1. tellurium dioxide (TeO2) (P212121, No. 19), (010) facet, 9.9 Å thick layer: DFT-PBEsol surface energy 0.38 J/m2
2. FeSi-type chromium monosilicide (001) surface, 11.4 Å thick layer: DFT-r2SCAN (remark: doubtful) surface energy 2.31 J/m2
3. Cd2 Hg1 S2 Se1 (11-20) surface (P3m1, No. 156), 6.4 Å thick layer: PET-OMat-S (machine-learned potential) surface energy 0.28 J/m2
4. ordered W0.5Mo0.5Si2 (010) surface (Cmmm, No. 65), 7.8 Å thick layer: PET-OMat-S (machine-learned potential) surface energy 2.19 J/m2